Computed values

- SiH2I2 adsorbed on Ni-terminated δ-Ni2Si(100) (axes b < a < c) precovered with 2.9 PF3 per nm², 1.05 nm² cell: rev-vdW-DF2 (remark: the layer rearranges into a higher form than its reference, and a lower one may exist; a pose with a barely broken bond is lower; an adsorbate has partly split; an adsorbed state may be short-lived; it may split as it lands) shortest bond from adsorbate I to surface Ni 2.57 Å, shortest bond from adsorbate Si to surface Ni 2.22 Å, shortest bond from adsorbate H to surface Ni 1.57 Å, longest I-Si bond length within the adsorbate 3.04 Å, longest Si-H bond length within the adsorbate 1.73 Å